At the r²SCAN level, an interstitial boron atom (B(i)) in α-quartz silicon(IV) oxide (spin-polarized, total moment 0 μB at charge state +3 and 1 μB at charge state +2) (remark: one charge is never the lowest (negative U); an unsure charge correction; one vibration describes it poorly; from an extrapolated curve; such values missed their lab check) shows a S (q = +2, from the q = +3 geometry) of 63.